Computed values

| Crystal | Space group | System | Method | Result | experiment |
|---|---|---|---|---|---|
| trigonal Al3Ga3N3As2P | No. 157 | - | PBEsol+D3(BJ) | DOS within ~0.4 eV of E_F 0.105 states/eV per atom | - |
| A15 GaNb3 | - | - | r²SCAN | DOS within ~0.4 eV of E_F 1.212 states/eV per atom | - |
| cubic Ga3Te4 | No. 227 | - | DFT-LDA | DOS within ~0.4 eV of E_F 0.305 states/eV per atom; VRH shear modulus G 11.39 GPa; Hill Young's modulus E_H 31.86 GPa; C11 56.68 GPa; C12 49.88 GPa; C44 24.02 GPa | - |
| α-Sn | Fd-3m | - | r²SCAN | DOS within ~0.4 eV of E_F 0.053 states/eV per atom; VRH shear modulus G 25.04 GPa; Hill Young's modulus E_H 62.87 GPa; C11 66.58 GPa; C12 31.03 GPa; C44 31.49 GPa | C11 69 GPa (gray tin, 300 K), C12 29.3 GPa (gray tin, 300 K), C44 36.2 GPa (gray tin, 300 K); Sn (I41/amd): Young's modulus 53.94 GPa (polycrystal, 298 K); Sn (body-centred tetragonal, I41/amd): shear modulus 19 GPa |
| TaMoN2 | P-3m1 | W substituting for Mo, 1 in 9 | GGA-PBEsol | DOS within ~0.4 eV of E_F 0.360 states/eV per atom | - |
| NbWSe4 | P-6m2 | Sb substituting for W, 1 in 4 | GGA-PBEsol | DOS within ~0.4 eV of E_F 0.506 states/eV per atom | - |
| orthorhombic TiTa3Si8 | No. 21 | - | GGA-PBEsol | DOS within ~0.4 eV of E_F 0.312 states/eV per atom | - |
| hexagonal Co6WTa | No. 187 | nickel on the cobalt site (site 2 of 2), Ni doping level: 16.7% | GGA-PBE | DOS within ~0.4 eV of E_F 0.835 states/eV per atom; spin polarization near the Fermi level -17.03 %; maximum atom-resolved spin moment 0.444 μ_B | - |
| tetragonal In2AlY | No. 123 | - | GGA-PBEsol | DOS within ~0.4 eV of E_F 0.417 states/eV per atom | - |
| hexagonal Cu4SeTe3 | No. 187 | phosphorus on the tellurium site (site 1 of 2), 1 in every 12 substituted | GGA-PBE | DOS within ~0.4 eV of E_F 0.485 states/eV per atom | - |
| trigonal NbTaSSe3 | No. 156 | neutral tantalum vacancy, calculated in a cell of 24 atoms | DFT-LDA | DOS within ~0.4 eV of E_F 0.586 states/eV per atom | - |
| tetragonal Fe2BaPAs | No. 107 | cesium on the barium site, 1 in every 5 substituted | GGA-PBEsol | DOS within ~0.4 eV of E_F 0.774 states/eV per atom | - |